Simulation summary

Li6PAs [P-6m2], +1.5% biaxial strain in the (10-10) plane / GW (G₀W₀@PBE) / calculated energy gap 1.35 eV
Ba2Si3Ge [C222] / r2SCAN / calculated energy gap 0.00 eV
WMoTe4, sheet, -1.2% biaxial strain in its plane / GLLB-SC / calculated energy gap 1.63 eV
Al6PAs5 [P3m1] / HSE06 / calculated energy gap 2.08 eV
NbIn2SbO8 [Cm] / PBE0 / calculated energy gap 4.37 eV
W3Se5Te, sheet / vdW-DF-cx / calculated energy gap 1.43 eV
PtIr2CoSi4 [Pm] / PBEsol / calculated energy gap 0.00 eV
AlBN2 [Pmc21], +3% uniaxial strain along [100], other dimensions held / HSE06@PBE / calculated energy gap 5.72 eV